First-principles data

With r2SCAN+SOC, we obtain for a neutral C monovacancy (site 4 of 8) in Ta4MoSi3C8 (P3m1, No. 156) (48-atom cell, from the pure elements) a formation energy of 1.02 eV.
Calculations on a neutral Sc monovacancy in Sc3MnAl3Si2 (P31m, No. 157) (27-atom cell, from the pure elements) with GAM (remark: not the ground state; doubtful: it includes the strain energy of another functional's geometry) yield a formation energy of 4.18 eV.
With LDA, we obtain for a neutral Br monovacancy (4-fold site) in RbAgBr3 (I4/m, No. 87) (30-atom cell, from the pure elements) (remark: doubtful: it includes the strain energy of another functional's geometry) a formation energy of 1.42 eV.
Calculations on a neutral Fe monovacancy in MnFe2PtNi12 (I4/mmm, No. 139) (32-atom cell, from the pure elements) with r2SCAN yield a formation energy of 2.24 eV.
With MACE-MPA-0 (machine-learned potential), we obtain for a neutral C vacancy in GeSiC (P-3m1) (24-atom cell, from the pure elements) a formation energy of 0.83 eV.
With LDA, we obtain for a neutral N monovacancy (next to 2 B) in Al2B4N3P3 (C222, No. 21) (48-atom cell, from the pure elements) (remark: doubtful: it includes the strain energy of another functional's geometry) a formation energy of 4.28 eV.
Calculations on a neutral O interstitial in BaIr2O6 (P-31m) (27-atom cell, from the pure elements) with MACE-MPA-0 (machine-learned potential) yield a formation energy of 0.28 eV.
Calculations on a neutral Ga-on-Fe antisite in Fe3GaSn2 (P6/mmm) (36-atom cell, from the pure elements) with MACE-MPA-0 (machine-learned potential) yield a formation energy of 0.33 eV.
Calculations on a neutral As-on-Al antisite (site 8 of 8) in Al8PAs5Sb2 (Cm) (48-atom cell, from the pure elements) with PBEsol yield a formation energy of 1.44 eV.
Calculations on a neutral Cu-on-As antisite in CuGeAsSe (R3m, No. 160) (28-atom cell, from the pure elements) with PBEsol yield a formation energy of 1.06 eV.
With r2SCAN+SOC, we obtain for a neutral H interstitial in In3BN4 (P-43m) (64-atom cell, from the pure elements) (remark: doubtful: it includes the strain energy of another functional's geometry) a formation energy of -0.53 eV.
Calculations on a neutral Au monovacancy in Mg4Rh2AuCu (R-3m, No. 166) (32-atom cell, from the pure elements) with PBEsol yield a formation energy of 1.48 eV.